Q: What does PET-MAD-S 1.6 (machine-learned potential) give for trigonal thallium aluminum molybdate in P-3m1?
A: The V/N is 16.4 Å³/atom.

Task: estimate the r²SCAN+D3(BJ) result for orthorhombic SbO2At in Cmcm (-1% isotropic strain within the (001) plane).
Answer: V/N 19.9 Å³/atom

Q: What does PET-OMAD-S (machine-learned potential) give for rhombohedral Ge4P5N3 in R3?
A: The V/N is 14.0 Å³/atom.

Q: What does GGA-PBEsol give for tetragonal Fe2Pt3 intermetallic in I4/mmm?
A: The V/N is 13.8 Å³/atom.

Q: What does GGA-PBEsol give for orthorhombic strontium calcium magnesium oxide (SrCa2MgO4) in Cmmm?
A: The V/N is 13.3 Å³/atom.

Q: What does r²SCAN give for tetragonal Ca2ZnY intermetallic in P4mm?
A: The V/N is 31.6 Å³/atom.

Q: What does GGA-PBEsol give for orthorhombic platinum palladium silicide (Pt2PdSi) in Fmmm?
A: The V/N is 14.3 Å³/atom.

Q: What does r²SCAN give for triclinic HgCu2BrCl2I in P1?
A: The V/N is 27.5 Å³/atom.

Q: What does HSE give for trigonal AlIn5N3As3 in P3m1?
A: The V/N is 20.5 Å³/atom.

Q: What does HSE give for tetragonal hafnium platinum silicide (HfPt2Si2) in I4/mmm?
A: The V/N is 15.9 Å³/atom.

Task: estimate the HSE result for tetragonal Fe5Ni intermetallic in P4/mmm (ε_[001] = -3%, uniaxial) (remark: not the ground state).
Answer: V/N 12.4 Å³/atom

Q: What does LDA+U give for orthorhombic rubidium copper iodide (Rb3CuI2) in Immm (+1% isotropic strain within the (001) plane)?
A: The V/N is 43.3 Å³/atom.

Q: What does SevenNet-l3i5 (machine-learned potential) give for cubic zinc peroxide?
A: The V/N is 10.1 Å³/atom.

Task: estimate the GGA-PBEsol result for MgSnO3 in R-3c.
Answer: V/N 11.5 Å³/atom

Task: estimate the r²SCAN result for hexagonal HfPtZn intermetallic in P-62m.
Answer: V/N 17.0 Å³/atom

Q: What does HSE give for monoclinic Ga3InAsSb3 in Cm (pressurized to 1.5 GPa)?
A: The V/N is 22.7 Å³/atom.